| Formula | Space group | System | Method | Offset ΔQ of the potential energy curve minima for charge states +1 and 0 [amu^½ Å] | Maximum displacement of any atom between the q = +1 and q = 0 geometries [Å] |
|---|---|---|---|---|---|
| monoclinic HfO2 | P21/c | N(i) center, total spin moment of 0 μB in the +1 charge state and 1 μB in the 0 charge state, with a metastable structure in the 0 charge state | r2SCAN | 4.79 | 0.64 |